DFT-HSE06 run on Rb2Ba4Sr2Ti7O20Cl2 in Fmm2 finished: calculated band-gap energy = 3.63 eV